Formula	Space group	Case	Method	Result
GaN	-	scandium-on-gallium substitution neighboring a nitrogen-site vacancy (ScGa–VN)	r2SCAN meta-GGA	minimum energy found with respect to the nearest pair for charge +3 and defect–defect distance 3.23 Å -0.28 eV; minimum energy found with respect to the nearest pair for charge +3 and defect–defect distance 3.73 Å -0.22 eV; minimum energy found with respect to the nearest pair for charge +3 and defect–defect distance 3.74 Å -0.11 eV; minimum energy found with respect to the nearest pair for charge +3 and defect–defect distance 4.54 Å -0.06 eV
monoclinic ZrO2	P21/c	Hf on Zr's site next to Ti on Zr's site	r2SCAN meta-GGA	minimum energy found with respect to the nearest pair for charge 0 and defect–defect distance 4.56 Å 0.00 eV
HfO2	Pca21, no. 29	fluorine-on-oxygen substitution neighboring a magnesium-on-hafnium substitution (FO–MgHf)	r2SCAN meta-GGA	minimum energy found with respect to the nearest pair for charge -1 and defect–defect distance 4.8 Å 0.55 eV; minimum energy found with respect to the nearest pair for charge -1 and defect–defect distance 4.94 Å 0.54 eV